Simulation summary

formula	space group	case	functional	remark	result
MgIn2HfO6	R3	-	r²SCAN+D3(BJ)	-	mean electronic relative permittivity 4.052; long-wavelength refractive index (mean over directions) 2.013; birefringence (extraordinary less ordinary index) -0.061
NaBC	P63/mmc	-3% biaxial strain in the (0001) plane	r²SCAN	doubtful	mean electronic relative permittivity 7.607; long-wavelength refractive index (mean over directions) 2.758